amorphous SiO2 with 4.1×10¹⁴ OH/cm², (cyclopentadienyl)tris(dimethylamido)zirconium adsorbed, A = 1.45 nm² per cell | optB88-vdW//r2SCAN+rVV10 (remark: not checked against measurements; one patch of a glass that a learned potential made; the slab has a lower form) | ΔE_ads for the molecularly adsorbed state (negative = stable): -1.51 eV